* Mo (Im-3m), randomly distributed substitutional Ta on Mo sites, 6.0 defects per 100 lattice sites, static lattice, directionally averaged: PBEsol + Kubo-Greenwood (remark: spin-orbit coupling, which is left out, would probably raise it) ρ0 2.5 μΩ·cm, residual resistivity per unit defect concentration 0.42 μΩ cm per % of sites
* Ga_Ta defect at a depth of 0.6 Å in N-terminated ε-TaN(10-11), Ga shifts off the site during geometry optimization: BEEF-vdW on rescaled rev-vdW-DF2 geometries (remark: the same calculation in rev-vdW-DF2 missed its lab check on pure metals) substitution energy E_sub with GaH3 gas minus 3/2 H2 as the Ga reservoir and solid Ta as the Ta reservoir -0.44 eV, impurity segregation energy, E(this site) − E(same site type 3.7 Å deep) -3.31 eV
* otherwise uncovered (110) surface of GaAs, reaction C2H5* → C2H5(g) (desorption of a radical) at a surface Ga atom, one As neighbor left uncapped, A_cell = 1.35 nm²: r2SCAN+rVV10 (remark: not checked against measurements) reaction energy for desorption 1.17 eV
* SOCl2 adsorbed on H-terminated Si(111), with one H on each top Si atom, molecular adsorption, coverage 0.87 nm⁻²: r2SCAN+rVV10 (remark: not checked against measurements; at best metastable, as a reacted form is lower in r2SCAN+rVV10) adsorption energy (negative if bound) -0.30 eV
* pristine GaN(10-10), Cl atom (bonded to Ga of the surface) of reacted HCl (split into Cl (on Ga) and H (on N)), θ = 1.01 nm⁻²: HSE06 ΔSCF on r2SCAN+rVV10 geometries (remark: not checked against measurements; other products may be lower) chemical shift ΔEb of the chlorine 2p3/2 binding energy relative to chlorine bonded to hydrogen in HCl vapour -4.08 eV
* amorphous SiO2 surface with 4.1 OH groups per nm², band of the bend of OH bonded to Si (mixed with the Si-O stretch of OH bonded to Si; the lower in wavenumber of 2 such; one mode per cell) at the reacting site after the step O-H* + O-Hf(OH)3* → (O)2Hf(OH)2* + H2O (earlier: HfCl4 binds at O-H and loses Cl as HCl, then H2O replaces the grafted group's Cl with OH, releasing HCl (three times)), in-plane cell area of 1.5 nm²: rev-vdW-DF2 (remark: such values missed their lab check in r2SCAN+rVV10; one small patch, and a learned potential made the glass; the product may have lower forms) harmonic vibrational frequency 946 cm⁻¹
* KTaO3 with the perovskite structure, orthorhombic Amm2 film, (110) epitaxy, isotropic in-plane strain -2%, pseudocubic b ≥ a: PBEsol (remark: the same calculation in r2SCAN+rVV10 missed its lab check; functionals disagree on whether it's polar; the cell is polar, so this may be a frozen ferroelectric's response; r2SCAN+rVV10 missed a lab check of how strain shifts anatase's soft mode; the soft mode is very sensitive to the pseudopotentials) polar soft-mode frequency ωSM along a 33 cm⁻¹, soft phonon frequency for polarization along b 33 cm⁻¹, polar soft-mode frequency ωSM along c 165 cm⁻¹, fractional soft-mode contribution to ε_ion along a 0.81, fraction of the b-axis ionic permittivity due to the soft mode 0.81, ratio of the soft-mode dielectric strength to the ionic permittivity along c 0.42
* amorphous In-Ga-Zn-O (In:Ga:Zn = 2:1:2), O atom (neighbours Ga at 1.85 Å (which has 4 O), Zn at 2.04 Å (4 O), In at 2.07 Å (5 O); 1.38 Å from the defect) at an O vacancy (charge +2; the missing O was bonded to 2 In and 1 Ga; nearest metals Ga at 2.0 Å, In at 2.4 Å, In at 2.4 Å, Zn at 3.1 Å and Ga at 3.3 Å), broadened by 1 eV, energy scale aligned to the experimental peak of ZnO: LAK with a full core hole on r2SCAN geometries (remark: not checked against measurements; a learned potential made the glass) X-ray absorption cross-section σ at O K-edge peak 1 of 4 0.84 Mb, O K-edge XAS intensity at the top of peak 2 of 4 (as a cross section) 0.83 Mb, absolute height of the 3rd of 4 oxygen K-edge absorption peaks 0.48 Mb, O K-edge XAS intensity at the top of peak 4 of 4 (as a cross section) 0.57 Mb
* bare WO3(001) slab of the monoclinic polymorph, reaction N2H4 → NHNH2* + H* (dissociative adsorption), A = 1.08 nm² per surface cell: rev-vdW-DF2//r2SCAN+rVV10 (remark: not checked against measurements; charge probably enters the slab's conduction band, so it's sensitive to the k-mesh and method) reaction energy ΔE, separated reactants → product -0.51 eV
* fluorinated monoclinic HfO2(-111), with 18.3 F per nm², C atom (bonded to 4 C) of intact adsorbed dicobalt hexacarbonyl tert-butylacetylene, coverage 0.76 per nm²: HSE06 ΔSCF on r2SCAN+rVV10 geometries (remark: its lab check passed, but had no case like this; the surface is metastable, as it has a lower form; a bond of the surface opens; less sure, as electrons probably drifted into a level that the hole pulls down) C 1s core ionization energy (relative to the vacuum level of the surface with no adsorbate, calibrated using one experimental peak) 291.32 eV
* Co(Me-amd)2 adsorbed on Co/Si-terminated CoSi(100) precovered with 2.6 Me-amd per nm², 1.56 nm² cell, Me-amd: N,N'-dimethylacetamidinate: RPBE//rev-vdW-DF2 (remark: the same calculation in rev-vdW-DF2 missed its lab check on clean surfaces; the surface itself rearranges; the layer rearranges into a higher form than its reference, and a lower one may exist) adsorption energy E_ads (negative = bound) 3.99 eV, adsorption energy difference from the bare surface (positive if weaker) 6.42 eV
* amorphous ternary oxide containing gallium and zinc in a mole ratio of 1 to 1, Zn atom (neighbours O at 1.92, 1.95 and 1.97 Å; H at 1.63 Å; nearest metal Ga at 3.09 Å; 1.63 Å from the defect) at an O vacancy holding one H (charge -1; as H on metal; the missing O was bonded to 1 Ga and 3 Zn; nearest metals Zn at 1.7 Å, Zn at 1.9 Å, Ga at 2.2 Å, Zn at 2.6 Å and Ga at 3.2 Å): HSE06 on r2SCAN geometries (remark: such values missed their lab check; a learned potential made the glass; metals trap two of the electrons) ⁶⁷Zn quadrupole coupling C_Q (eQV_zz/h) -17.2 MHz, quadrupolar asymmetry parameter ηQ 0.28
* oxygen outdiffusion at the ruthenium (10-10) surface, O_sub → O_ads between lowest-energy sites, starting depth ≤ 2.15 Å, weakest-bound of 3 adatoms per cell (4.3 nm⁻²), the rest coadsorbed: rev-vdW-DF2 (remark: not checked against measurements; rough, as the saddle is mainly a motion of other atoms; the saddle leads to a state with another adatom moved) barrier zero-point correction ΔZPE -0.02 eV, preexponential factor A at 300 °C 7.2e+12 s⁻¹
* Si-Br cleavage in Si(SiH3)3-Br by F⁻ (halogen-etched Si cluster model, aqueous), 6 additional explicit water molecules, 1 M etchant, associative mechanism: r2SCAN-D4/SMD//B3LYP-D4 (remark: this method missed its lab check; rough, as its top isn't a saddle) Gibbs free energy barrier at 25 °C (largest rise from the reactants or any preceding minimum) 26.0 kJ mol⁻¹, log10 of the reaction rate per bond in 1/s from the Eyring equation at 25 °C with 1 M etchant 8.2
* acidic hydrolysis of Ge(OH)3-OH at the Ge-O bond by H3O⁺ in aqueous solution, 3 additional explicit water molecules, 1 M etchant, associative mechanism: r2SCAN-D4/SMD//B3LYP-D4 (remark: this method missed its lab check; probably too high, as the hydronium must stay beside the bond) free energy of the pre-reaction complex with respect to the isolated reactants at 25 °C 23.5 kJ mol⁻¹, Gibbs energy of activation for TS1 measured from the separated reactants (Ge-O formation and H transfer, 25 °C) 36.8 kJ mol⁻¹, ΔG(separated reactants → intermediate adduct) at 25 °C 35.4 kJ mol⁻¹, Gibbs free energy of TS2 (Ge–O bond cleavage with H transfer) relative to the separated reactants at 25 °C 37.0 kJ mol⁻¹, ΔG(separated reactants → product complex) at 25 °C 22.0 kJ mol⁻¹
* HCOOH(ads) → HCO(ads) + OH(ads) on F-covered Rh(111), initial F coverage 9.9 atoms nm⁻², in-plane cell area 1.01 nm²: harmonic transition-state theory on r2SCAN+rVV10//rev-vdW-DF2 (remark: the same calculation in rev-vdW-DF2 missed its lab check on clean surfaces' barriers; the layer rearranges into a higher form than its reference, and a lower one may exist; the slab's lower magnetic state isn't used) log10 of the forward rate constant in s⁻¹ at 200 °C -6.8, log10 of the forward rate constant in s⁻¹ at 300 °C -3.3, log10 of the forward rate constant in s⁻¹ at 400 °C -0.9, log10 of the reverse rate constant in s⁻¹ at 300 °C, per site at unit coverages 5.0, log10 of the reactive sticking probability at 300 °C, assuming no blocking by the layer -6.4
* 2H-AlN, Hf-for-Al substitution (Hf_Al), charge -1, spin 1, about Cs symmetry, nucleus: Al with 4 N at 1.84 to 1.91 Å, 5.25 Å from the atom with the most spin: HSE06 (remark: the ground state is unsure; the isotropic part lacks core polarization) ²⁷Al isotropic hyperfine coupling constant 32.7 MHz, ²⁷Al anisotropic hyperfine constant b (A∥ = a + 2b) 1.47 MHz
* hydroxylated α-Al2O3(0001) surface with 15.3 bridging OH groups per nm², C atom (in a molecule with no bond to the surface; bonded to 3 H and N; one of 4 alike) of intact adsorbed Hf(NEtMe)4, θ = 0.73 nm⁻²: PBEsol ΔSCF on r2SCAN+rVV10 geometries (remark: its lab check passed, but had no case like this) C 1s core ionization energy (relative to the vacuum level of the surface with no adsorbate, calibrated using one experimental peak) 289.94 eV
* bare W(110), etch step CH3F(g) → CH3 (on 3 W) + F (on 1 W) (CH3F breaking its C-F bond), 1.13 nm² cell: transition-state theory on r2SCAN+rVV10 (remark: not checked against measurements) log10 r (r in s⁻¹ per free site) from the gas phase at 1 Torr, 25 °C -1.9, log10 r (r in s⁻¹ per free site) from the gas phase at 1 Torr, 250 °C 0.5, log10 r (r in s⁻¹ per free site) from the gas phase at 1 Torr, 600 °C 2.1, base-10 logarithm of the forward rate constant in s⁻¹ at 25 °C, with the adsorbed state as the initial state 1.3, base-10 logarithm of the forward rate constant in s⁻¹ at 250 °C, with the adsorbed state as the initial state 6.6, base-10 logarithm of the forward rate constant in s⁻¹ at 600 °C, with the adsorbed state as the initial state 9.5
* NH3-assisted Si-Ge hydrolysis step in aqueous etching of SiGe (modeled by the SiH3-GeH3 cluster), 1 M etchant, +3 explicit H2O, direct reaction, no adduct formed: LC-ωPBE-D3(BJ)/SMD//B3LYP-D4 (remark: this method missed its lab check; ωB97M-V's barriers for Ge and SiGe are far above those from measured etch rates) Gibbs free energy barrier at 25 °C (largest rise from the reactants or any preceding minimum) 74.4 kJ mol⁻¹, log10 of the reaction rate per bond in 1/s from the Eyring equation at 25 °C with 1 M etchant -0.2
* SiHCl2 adsorbed on Si-terminated Mo3Si(110) precovered with 14.8 F per nm², 1.35 nm² cell: rev-vdW-DF2 (remark: the surface itself rearranges; the layer rearranges into a higher form than its reference, and a lower one may exist; the layer has a lower arrangement that the search missed; may include a further rebuilding of the surface) net charge of the adsorbed species by Bader analysis 0.00 e, ΔΦ (after minus before adsorption) -0.43 eV, upper end of the adsorbate's harmonic vibrational spectrum 2208 cm⁻¹
* ZrC (Fm-3m), tensile axis ∥ [100], all other σij = 0: RPBE (remark: past the first instability in r2SCAN) true stress at 25% tensile strain 26.9 GPa
* α-AlF3(01-12) at its fivefold site, ligand transfer F* + Zn(C2H5)2 → C2H5* + ZnF(C2H5), which hands C2H5 to a top Al atom (originally bonded to 5 F), 1.92 nm² cell: rev-vdW-DF2//r2SCAN+rVV10 (remark: not checked against measurements; the product has a lower form) E_rxn, isolated reactants to isolated products 1.63 eV, desorption energy (E_des) of the gas-phase product 1.99 eV
* H2 on Cl/Ir(111) at an Cl precoverage of 7.8 atoms/nm², in-plane cell area 1.03 nm²: r2SCAN+rVV10//rev-vdW-DF2 (remark: the same calculation in rev-vdW-DF2 missed its lab check on clean surfaces; the search may have missed a lower arrangement of the layer) adsorption energy E_ads (negative = bound) -0.36 eV
* amorphous In-Ga-Zn-O (In:Ga:Zn = 2:1:1), Ga atom (bonded to 5 O; 3.51 Å from the defect) at interstitial H (charge -1; as H on metal; nearest metals In at 1.8 Å, In at 1.9 Å, Zn at 2.7 Å, Zn at 3.0 Å and In at 3.2 Å): HSE06 on r2SCAN geometries (remark: such values missed their lab check; a learned potential made the glass; usually not the lowest form at this charge) gallium-71 quadrupolar coupling C_Q -11.4 MHz
* bare β-Si3N4(0001), surface Si atom (bonded to 3 N, and to C of the adsorbate; 0.2 Å below the adsorbate-free surface's top heavy atom; one of 2 alike) beside reacted MgCp2 (split into C5H5Mg (on N and Si) and C5H5 (on Si)), coverage 0.67 per nm²: HSE06 ΔSCF on r2SCAN+rVV10 geometries (remark: its lab check passed, but had no case like this; the surface is metastable, as it has a lower form; other products may be lower) Si 2p3/2 core ionization energy (relative to the vacuum level of the surface with no adsorbate, calibrated using one experimental peak) 106.73 eV, Si 2p3/2 chemical shift referenced to the substrate's own Si 2p3/2 line -0.09 eV
* NbCl4F + HF → NbCl3F2 + HCl (gas-phase protonolysis): ωB97X-D3(BJ) d(Nb-Cl) for the reacting bond of reactant 1 2.25 Å, Mayer bond order of the reacting Nb-Cl bond in the first reactant 1.13, Nb partial charge in the first reactant (Hirshfeld scheme) 0.81 e, d(H–F) of the reacting bond in the second reactant 0.93 Å, Mayer bond index for the H-F bond that reacts in the second reactant 0.97
* Ti (P63/mmc), open step edge parallel to [1-100] between (0001) terraces, average of the two alternating single-layer steps on the unreconstructed stepped (11-27) surface with 5.1 Å wide terraces: PBEsol (remark: such dipoles came out smaller than the few measured ones) step dipole per period along the edge (positive values lower the work function) 0.672 D
* In-site-doped InSb (F-43m) with 2.3×10²⁰ Cd atoms per cm³ (1.56% of that sublattice), ordered neutral dopants, r2SCAN+rVV10 lattice parameters of the pristine host, spin-orbit coupling neglected: r²SCAN (remark: not checked against measurements) dopant-induced VB edge shift (host-core reference) 0.036 eV, band-unfolding weight of the VBM state 98 %, cadmium character of the valence band edge 0.8 %, conduction-band shift ΔEc relative to the undoped crystal, aligned at the host cores 0.032 eV, spectral weight retained by the conduction band edge 99 %, Cd-projected weight of the conduction-band edge 0.4 %
* the reaction Si3H8* + Br* → SiH3SiH2SiH2* + HBr* on Si-terminated hexagonal MoSi2(10-11): harmonic transition-state theory on rev-vdW-DF2 (remark: this method missed its lab check on barriers; a bond is so stretched that an adsorbate may be little more than its pieces) log10 of the reverse rate constant in s⁻¹ at 300 °C, per site at unit coverages 0.9
* AlNb3 (Pm-3n), free-standing (111) slab, 0.49 nm thick,, 7-layer slab, Al-terminated on both sides: PBEsol + non-self-consistent spin-orbit coupling on rescaled r2SCAN geometries g(EF), electronic density of states per atom at the Fermi level 0.964 states/(eV atom)
* zincblende GaP, complex of a missing Ga atom and an O-for-P substitution (V_Ga–O_P), C3v-symmetric defect, net charge 0: PBEsol at r2SCAN's lattice mean O–Ga distance over 3 neighbors of the defect O atom in a 64-site cell with one k-point 1.991 Å